Calculated properties

Ni3N [P6322], (11-20) surface, 6.8 Å film; GAM; electronic density of states near the Fermi level (within about 0.2 eV) 0.730 states/eV per atom
Ti3VO6 [R3]; DFT-HSE06 (remark: doubtful); maximum site-projected spin moment 2.405 μ_B
LiYB₄H₁₆ [P-42m, No. 111], neutral H interstitial, 44-atom host supercell; DFT (LDA); theoretical electronic gap between occupied and empty levels 1.352 eV
MnCoO₄ [C2/m, No. 12], free-standing 2D crystal, 1-layer; DFT-r2SCAN; CBM depth below vacuum 7.72 eV